LAK gives Pt2Pd3 (I4/mmm) (+1% biaxial strain in the (110) plane) a calculated E_g of 0.00 eV.

AM05 gives strontium peroxide (SrO₂) (No. 63) (-1% (001) biaxial strain) a calculated E_g of 2.62 eV.

DFT-PBEsol gives InAu₆ (No. 12) a calculated E_g of 0.00 eV.

DFT-PBEsol gives Sn₂ZrSc₃ (No. 115) a calculated E_g of 0.00 eV.

DFT-HSE06 gives NiWTe (P3m1) a calculated E_g of 0.00 eV.

DFT-HSE06 gives InCdAsS (No. 160) (uniaxial strain ε = -1.5% along [0001]) a calculated E_g of 0.96 eV.

DFT-HSE06 predicts that Hg₃Cd₃S₄Se₂ (No. 156) has a calculated E_g of 0.58 eV.

GFN1-xTB (tight binding) predicts that B₂NAs (No. 31) has a calculated E_g of 1.09 eV.